Rb2InGaF6 (R-3) was studied in r2SCAN, where its nearest neighbours (Ga–F) equals 1.90 Å, its nearest neighbours (In–F) equals 2.62 Å and its nearest neighbours (Rb–F) equals 2.87 Å. FrAuBr3 (I4/mmm) was studied in r2SCAN+rVV10, where its nearest neighbours (Au–Br) equals 2.45 Å and its nearest neighbours (Fr–Br) equals 3.88 Å. Within r2SCAN+rVV10, Li2HgPuCl8 (P2/m) is found to have a nearest neighbours (Hg–Cl) of 2.44 Å, a nearest neighbours (Pu–Cl) of 2.56 Å and a nearest neighbours (Li–Cl) of 2.58 Å. Sr3TcH7 (P6_3/mmc) was studied in r2SCAN, where its nearest neighbours (Tc–H) equals 1.80 Å and its nearest neighbours (Sr–H) equals 2.42 Å.